Calculated properties

reaction Ni(cyclo[CCHCHCHCH])* → Ni* + cyclo[CCHCHCHCH]* on Ni/Si-terminated NiSi(010) (axes b < a < c) by harmonic transition-state theory on RPBE//rev-vdW-DF2 (remark: the saddle has no imaginary mode on a rigid slab) -> log10 of the forward rate constant in s⁻¹ (200 °C) 6.8, log10 of the forward rate constant in s⁻¹ (300 °C) 7.9, log10 of the forward rate constant in s⁻¹ (400 °C) 8.6, log10 of the backward rate constant in s⁻¹ (300 °C, per site at unit coverages) 7.7
decomposition of surface-bound Si₃H₈ to surface-bound SiH₃SiHSiH₃ and H on Si-terminated IrSi(011) (b < a < c) bearing an Si precoverage of 7.6 per nm², supercell area of 1.57 nm² by harmonic transition-state theory on RPBE//rev-vdW-DF2 (remark: the reactant is unbound in this method, so this means little) -> log10 of the forward rate constant in s⁻¹ (200 °C) 10.0, log10 of the forward rate constant in s⁻¹ (300 °C) 10.3, log10 of the forward rate constant in s⁻¹ (400 °C) 10.5
reaction Zr(cyclo[CCHCHCHCH])(CH3)2(Cp)* → Zr(CH3)2(Cp)* + cyclo[CCHCHCHCH]* on Al-terminated D023-ZrAl3(110) by harmonic transition-state theory on rev-vdW-DF2 (remark: this method missed its lab check on barriers; no saddle was found on the path) -> log10 of the forward rate constant in s⁻¹ (200 °C) 11.2, log10 of the forward rate constant in s⁻¹ (300 °C) 11.6, log10 of the forward rate constant in s⁻¹ (400 °C) 11.8, log10 of the backward rate constant in s⁻¹ (300 °C, per site at unit coverages) 10.4
CH₃CH₂CH₂CH* → CH₃CH₂CH₂C* + H* on the Mo/Si-terminated (110) surface of tetragonal MoSi₂ by harmonic transition-state theory on RPBE//rev-vdW-DF2 -> log10 of the forward rate constant in s⁻¹ (200 °C) 10.9, log10 of the forward rate constant in s⁻¹ (300 °C) 11.3, log10 of the forward rate constant in s⁻¹ (400 °C) 11.6, log10 of the backward rate constant in s⁻¹ (300 °C, per site at unit coverages) 8.2
reaction Ru(hfac)2(CO)2* → Ru(hfac)(CO)2* + hfac* on Ru(0001), hfac: hexafluoroacetylacetonate by harmonic transition-state theory on optB88-vdW//rev-vdW-DF2 (remark: the same calculation in rev-vdW-DF2 missed its lab check on barriers; the saddle is mainly another motion than the bond's breaking) -> log10 of the forward rate constant in s⁻¹ (200 °C) 1.4, log10 of the forward rate constant in s⁻¹ (300 °C) 3.6, log10 of the forward rate constant in s⁻¹ (400 °C) 5.2, log10 of the backward rate constant in s⁻¹ (300 °C, per site at unit coverages) -10.0, log10 of the reaction probability per collision from the gas (300 °C) 0.0
the reaction cyclo[C(CH2CH3)(O)CHCCHCH]* → cyclo[C(CH2CH3)(O)CHCCCH]* + H* on Ir(100) by harmonic transition-state theory on optB88-vdW//rev-vdW-DF2 (remark: the same calculation in rev-vdW-DF2 missed its lab check on barriers) -> log10 of the forward rate constant in s⁻¹ (200 °C) 8.6, log10 of the forward rate constant in s⁻¹ (300 °C) 9.4, log10 of the forward rate constant in s⁻¹ (400 °C) 10.0, log10 of the backward rate constant in s⁻¹ (300 °C, per site at unit coverages) 8.0
reaction SiH₃Cl* → SiH₃* + Cl* on Si-terminated tetragonal WSi₂(112) precovered with 4.8 CH₃ per nm², supercell area of 1.24 nm² by harmonic transition-state theory on r2SCAN+rVV10//rev-vdW-DF2 (remark: the same calculation in rev-vdW-DF2 missed its lab check on clean surfaces' barriers; the barrier may be too high, as the path starts above the reactants' lowest state; the surface itself rearranges; the layer rearranges into a higher form than its reference, and a lower one may exist; DFT didn't follow the whole path) -> log10 of the forward rate constant in s⁻¹ (200 °C) -6.8, log10 of the forward rate constant in s⁻¹ (300 °C) -3.6, log10 of the forward rate constant in s⁻¹ (400 °C) -1.4, log10 of the backward rate constant in s⁻¹ (300 °C, per site at unit coverages) 1.0, log10 of the reaction probability per collision from the gas (300 °C, if the layer doesn't block it) -17.1
the reaction MoF5* → MoF4* + F* on Mo(110) precovered with 14.3 Zn per nm², 1.12 nm² cell by harmonic transition-state theory on RPBE//rev-vdW-DF2 (remark: the barrier may be too high, as the path starts above the reactants' lowest state; may be too fast, as any rise to the separated fragments isn't counted) -> log10 of the forward rate constant in s⁻¹ (200 °C) 13.0, log10 of the forward rate constant in s⁻¹ (300 °C) 13.1, log10 of the forward rate constant in s⁻¹ (400 °C) 13.1, log10 of the reaction probability per collision from the gas (300 °C) -5.6